crystal, space group, method, remark, result
BeZn3STe3, R3m, DFT (PBEsol), -, mh* (harmonic average over directions) 0.299 mₑ; GH 29.20 GPa; Young's modulus (Voigt–Reuss–Hill average) 75.00 GPa; C11 103.5 GPa; C12 40.01 GPa
RbYTe₂, R3m, DFT (r2SCAN), doubtful, mh* (harmonic average over directions) 0.454 mₑ
ordered In₀.₅Al₀.₂₅Ga₀.₂₅Te, P1, DFT (r2SCAN), doubtful, mh* (harmonic average over directions) 0.499 mₑ
BaAs, P-62m, DFT (r2SCAN), -, mh* (harmonic average over directions) 0.759 mₑ
Tl₂HSCl, P4mm, DFT (r2SCAN), -, mh* (harmonic average over directions) 0.382 mₑ
ordered In₀.₅Ga₀.₅SeI, Cm, r2SCAN+D3(BJ), -, mh* (harmonic average over directions) 0.587 mₑ
Zr₂N₂O, I4/mmm, v2-sregTM, doubtful, mh* (harmonic average over directions) 0.761 mₑ
Ca₂PbTe₃, P3̄m1, mTASK, -, mh* (harmonic average over directions) 0.372 mₑ
LuRhH₆, R3̄m, SG4, -, mh* (harmonic average over directions) 0.200 mₑ; GH 51.87 GPa; Young's modulus (Voigt–Reuss–Hill average) 130.8 GPa; C11 184.0 GPa; C12 50.38 GPa
Mg2CdZn2O5, Imm2, DFT (r2SCAN), doubtful, mh* (harmonic average over directions) 1.024 mₑ
SrMgO2, P4/mmm, r2SCAN+D3(BJ)-ATM, -, mh* (harmonic average over directions) 1.059 mₑ
BiSb3SSeTe4, Cm, rVV10, -, mh* (harmonic average over directions) 0.189 mₑ; ω_max(Γ) of the simulation cell 188.4 cm^-1; alloy formation enthalpy from the Cm parent compounds Sb₄SSeTe₄ and Bi₄SSeTe₄ 5.692 meV/atom